DFT results

At the PBEsol level, Zn at the grain boundary of a Σ5 (001) twist bicrystal of fcc Rh (segregant areal density 1.38 nm^-2) (remark: the same calculation in r2SCAN missed its lab check) shows a segregation energy from its most stable site in bulk Rh (negative if bound) (most stable site) of -0.26 eV.